{"compound": "indium gallium oxide (amorphous, 2 In per 1 Ga)", "system": "48 In atoms, undefected host, quenched structure no. 5", "method": "HSE06 on r2SCAN geometries", "remark": "such values missed their lab check, which had only other elements; a learned potential made the glass", "average magnitude of the ¹¹⁵In quadrupole coupling constant C_Q over all In atoms [MHz]": 202, "mean absolute ¹¹⁵In quadrupolar coupling constant C_Q over the 15 sites coordinated by 5 O atoms [MHz]": 192, "mean absolute ¹¹⁵In quadrupolar coupling constant C_Q over the 29 sites coordinated by 6 O atoms [MHz]": 205, "mean absolute ¹¹⁵In quadrupolar coupling constant C_Q over the 3 sites coordinated by 7 O atoms [MHz]": 162}
{"compound": "amorphous InGaZnO_x (In/Ga/Zn molar ratio 3/1/1)", "system": "undefected", "method": "LAK on r2SCAN geometries", "remark": "such values missed their lab check, which had only other elements; a learned potential made the glass", "¹¹⁵In NMR quadrupolar coupling C_Q (mean absolute value, averaged over 8 melt-quench models) [MHz]": 199, "smallest site-averaged ¹¹⁵In C_Q magnitude among 8 quenched models [MHz]": 184, "average magnitude of the ¹¹⁵In quadrupole coupling constant C_Q, highest of 8 melt-quenched structures [MHz]": 212, "1σ quench-to-quench scatter of the mean absolute C_Q of ¹¹⁵In (8 quenched samples) [MHz]": 9}
{"compound": "indium gallium oxide (amorphous, 1 In per 5 Ga)", "system": "12 In atoms, undefected host, quenched structure no. 6", "method": "r2SCAN", "remark": "such values missed their lab check, which had only other elements; a learned potential made the glass", "average magnitude of the ¹¹⁵In quadrupole coupling constant C_Q over all In atoms [MHz]": 209, "mean absolute ¹¹⁵In quadrupolar coupling constant C_Q over the 5 sites coordinated by 5 O atoms [MHz]": 242, "mean absolute ¹¹⁵In quadrupolar coupling constant C_Q over the 7 sites coordinated by 6 O atoms [MHz]": 185}
{"compound": "amorphous In-Ga-Zn oxide (In:Ga:Zn = 2:1:2)", "system": "28 In atoms, defect-free, quenched sample 5", "method": "HSE06 on r2SCAN geometries", "remark": "such values missed their lab check, which had only other elements; a learned potential made the glass", "average magnitude of the ¹¹⁵In quadrupole coupling constant C_Q over all In atoms [MHz]": 201, "mean absolute ¹¹⁵In quadrupolar coupling constant C_Q over the 17 sites coordinated by 5 O atoms [MHz]": 224, "mean absolute ¹¹⁵In quadrupolar coupling constant C_Q over the 9 sites coordinated by 6 O atoms [MHz]": 173}
{"compound": "indium gallium oxide (amorphous, 1 In per 2 Ga)", "system": "24 In atoms, undefected host, quenched structure no. 5", "method": "HSE06 on r2SCAN geometries", "remark": "such values missed their lab check, which had only other elements; a learned potential made the glass", "average magnitude of the ¹¹⁵In quadrupole coupling constant C_Q over all In atoms [MHz]": 234, "mean absolute ¹¹⁵In quadrupolar coupling constant C_Q over the 15 sites coordinated by 5 O atoms [MHz]": 232, "mean absolute ¹¹⁵In quadrupolar coupling constant C_Q over the 9 sites coordinated by 6 O atoms [MHz]": 238}